Calculated properties

| crystal | case | method | remark | result |
|---|---|---|---|---|
| gas-phase reaction Hf(CH3)2Cp2 + Si(OH)(OSiH3)3 → Hf(OSi(OSiH3)3)(CH3)2Cp + CpH | second reactant: a molecular model of a lone silanol; surface modeled: silica | PBE0-D3(BJ)//ωB97X-D3(BJ) | not checked against measurements | ΔH_rxn at 298 K -16.1 kJ mol⁻¹ |
| the gas-phase reaction GeCl3(NHiPr) → GeCl3(NH2) + propene | - | ωB97M-V//PBE0-D3(BJ) | not checked against measurements | enthalpy of reaction at 298 K 71.5 kJ mol⁻¹; Gibbs free energy change of the reaction at 298 K and 1 bar 17 kJ mol⁻¹; Gibbs free energy change of the reaction at 500 K and 1 bar -22 kJ mol⁻¹; Gibbs free energy change of the reaction at 700 K and 1 bar -60 kJ mol⁻¹ |